DFT results

crystal  symmetry  case  theory  mean outward displacement of first-shell atoms from the defect site [Å]  largest displacement magnitude among host-lattice atoms [Å]
TaNbC2  Pmma  neutral Nb-on-Ta antisite, 32-atom cell  DFT (PBEsol)  0.005  0.005